Simulation summary

| Formula | Space group | Case | Theory | Remark | Result |
|---|---|---|---|---|---|
| indium gold antimonide (InAu₂Sb) | P6̄m2 | - | revPBE | - | density of states within about 0.2 eV of the Fermi level 0.358 states/eV per atom; mean Fermi velocity 9.436 10⁵ m/s |
| Pt3NiAl4 | R3 | +1% biaxial strain in the (0001) plane, other dimensions held | rev-vdW-DF2 | - | density of states within about 0.2 eV of the Fermi level 0.195 states/eV per atom |
| PtNi3CuAl3 | P4mm | - | r²SCAN | - | density of states within about 0.2 eV of the Fermi level 0.417 states/eV per atom |
| Fe-Sn compound Fe₃Sn | P6₃/mmc | NSP calculation | r²SCAN | - | density of states within about 0.2 eV of the Fermi level 2.881 states/eV per atom |
| In-Ga-Bi compound InGa₂Bi₃ | I4̄m2 | (001)-plane biaxial strain: +3%, cell clamped out of plane | PBE | - | density of states within about 0.2 eV of the Fermi level 0.168 states/eV per atom; mean in-plane stress, positive in tension 1.931 GPa |
| tantalum molybdenum sulfide (TaMoS₄) | - | ultrathin sheet | PBEsol | - | density of states within about 0.2 eV of the Fermi level 0.442 states/eV per atom |
| magnesium tin sulfide (MgSnS₂) | P4/mmm | - | PBE | - | density of states within about 0.2 eV of the Fermi level 0.059 states/eV per atom |
| tantalum tungsten molybdenum phosphide (TaWMoP₃) | P3m1 | - | rSCAN | doubtful: the k-mesh, or the interpolation on it, may be too coarse | density of states within about 0.2 eV of the Fermi level 0.430 states/eV per atom |
| Cu-In compound CuIn | R3̄m | - | PBEsol | - | density of states within about 0.2 eV of the Fermi level 0.359 states/eV per atom |
| In₂CTe | R3m | - | PBEsol+D3(BJ) | - | density of states within about 0.2 eV of the Fermi level 0.017 states/eV per atom |
| zirconium tin telluride (ZrSnTe₄) | P2/m | - | PBE+D3(BJ) | - | density of states within about 0.2 eV of the Fermi level 0.479 states/eV per atom |
| TaSnPtS6 | P3m1 | -1% uniaxial strain along [1-100] | PBEsol+SOC | - | density of states within about 0.2 eV of the Fermi level 0.232 states/eV per atom |